When a V atom (bonded to O and 3 Cl, and to O of the surface) of intact adsorbed VOCl3 on OH-terminated α-cristobalite SiO2(101) bearing 4.9 single Si–OH groups per square nanometer (surface coverage 0.61 nm⁻²) is calculated with r²SCAN on r²SCAN+rVV10 geometries, the V Bader charge (ground state) is 2.03 e.
We ran rev-vdW-DF2 on one V atom on suspended single-layer 1H-TaS2 with two vertically aligned S vacancies, one per face (at its final position after adsorption) and found that its net Bader charge of V is 0.71 e, its Hirshfeld spin moment of V is 1.19 μ_B, its total spin moment of the cell is 1.74 μ_B, its shortest vanadium–sulfur distance is 2.30 Å and its shortest vanadium–tantalum distance is 2.59 Å.
When an added V atom in a-W2N (starting positions at the largest voids, after relaxation, mean over sites) is calculated with DFT-r2SCAN (remark: a learned potential made the glass), the atoms-in-molecules (AIM) charge on V in its relaxed site is 1.38 e, the Bader volume of V at its equilibrium site is 8.9 Å3, the atomic magnetic moment of V at a local energy minimum is 0.3 μ_B and the distance from V to its nearest neighbor at rest is 1.94 Å.
We ran r²SCAN+rVV10 on one V atom on free-standing monolayer 1T-SnS2 with one S vacancy in the upper face (where it lands from below) and found that its net Bader charge of V is 1.27 e, its Hirshfeld spin moment of V is 2.29 μ_B, its total spin moment of the cell is 3 μ_B, its shortest vanadium–sulfur distance is 2.25 Å and its shortest vanadium–tin distance is 2.75 Å.